Computed values

Crystal; Space group; Case; Theory; Remark; Defect formation energy [eV]
ZnCd3MgTe5; Cm; neutral Zn on the Te site (next to 3 Cd and 1 Zn), 30-atom supercell, referenced to the pure elements; DFT-PBEsol; doubtful; 3.16
NbTi3Ge5Si3; P2; neutral Nb on the Ge site (next to 8 Ge, 2 Nb, 1 Si and 3 Ti), 36-atom supercell, referenced to the pure elements; revTPSS; doubtful: it includes the strain energy of another functional's geometry; 1.70
Sn4HfS3Se7; P3m1; neutral interstitial H, 45-atom supercell, referenced to the pure elements; r2SCAN-L; doubtful: it includes the strain energy of another functional's geometry; 0.90
B2 InLa; -; neutral La on the In site, In-rich environment, 32 atoms per supercell; DFT-HSE06; doubtful: it includes the strain energy of another functional's geometry; 2.92
Hf3WAl8; Cm; neutral Hf-on-Al antisite (site 1 of 4), 36-atom cell, from the pure elements; DFT-r2SCAN; -; 1.26
ReVMo2Te8; Imm2; neutral vacancy on the Te sublattice (site 4 of 4), 24-atom supercell, referenced to the pure elements; SCAN+rVV10; doubtful: it includes the strain energy of another functional's geometry; 1.65
RhPO5; C2/c; neutral P self-interstitial, 28-atom supercell, referenced to the pure elements; DFT-PBEsol; -; -3.21
InGa6P3Sb4; Cm; neutral Ga-on-P antisite (site 1 of 3), 42-atom cell, from the pure elements; DFT-PBEsol; -; 1.12
Al4VO7; Cmcm; neutral O self-interstitial, 24-atom supercell, referenced to the pure elements; DFT-PBEsol; -; -3.44
In4GaAl2As7; R3m; neutral Al-on-In antisite (site 4 of 4), 42-atom cell, from the pure elements; AM05; doubtful: it includes the strain energy of another functional's geometry; -0.45
Ba8Pt3Pd2; C2/m; neutral Pd-on-Pt antisite (site 2 of 2), 26-atom cell, from the pure elements; DFT-HSE06; doubtful: it includes the strain energy of another functional's geometry; 0.52
MoNbO4; I-4m2; neutral vacancy on the Mo sublattice, 30-atom supercell, referenced to the pure elements; DFT-r2SCAN; -; 0.88
BiSn3Cu2Au2; P3m1; neutral interstitial C, 32-atom supercell, referenced to the pure elements; DFT-HSE06; doubtful: it includes the strain energy of another functional's geometry; 4.16
strontium digermanide (SrGe2); R-3m; neutral vacancy on the Ge sublattice (site 2 of 2), Ge-rich environment, 24 atoms per supercell; DFT-HSE06; doubtful: it includes the strain energy of another functional's geometry; 1.06
Ga10NiLa2; I4/mmm; neutral vacancy on the Ga sublattice (site 1 of 4), 26-atom supercell, referenced to the pure elements; r2SCAN+SOC; doubtful: it includes the strain energy of another functional's geometry; 0.54
Sn4InPd3Sr2; P-4m2; neutral vacancy on the Sn sublattice (site 3 of 3), 30-atom supercell, referenced to the pure elements; r2SCAN+D3(BJ); -; 1.31
In5AlPSb5; P1; neutral O interstitial, 36-atom cell, from the pure elements; MS-B86bl; doubtful: it includes the strain energy of another functional's geometry; -1.98
Al2Fe3V3; R3m; neutral vanadium on the Al site (next to 7 Fe and 7 V), 32-atom supercell, referenced to the pure elements; PET-OMat-S (machine-learned potential); -; 0.65
Rh5W; P-62m; neutral Rh on the W site, Rh-rich environment, 36 atoms per supercell; rMS-RPBEl; doubtful: it includes the strain energy of another functional's geometry; 0.15
Ga4PAs2Sb; Amm2; neutral Sb vacancy, 32-atom cell, from the pure elements; DFT-PBEsol; -; 1.96
Sn2Ir2Mg; Pmmn; neutral vacancy on the Ir sublattice (8-fold site), 30-atom supercell, referenced to the pure elements; SevenNet-l3i5 (machine-learned potential); -; 0.55
NiIrBaAs2; I-4m2; neutral vacancy on the Ni sublattice, 25-atom supercell, referenced to the pure elements; MACE-MPA-0 (machine-learned potential); -; 0.72
Sr2Ag2PBi; P3m1; neutral Ag on the Bi site, 24-atom supercell, referenced to the pure elements; OFR2; doubtful: it includes the strain energy of another functional's geometry; 1.70
ZnHg2Cd2S5; Cm; neutral Cd on the Hg site (site 1 of 2), 50-atom supercell, referenced to the pure elements; SCAN+rVV10; doubtful: it includes the strain energy of another functional's geometry; -1.18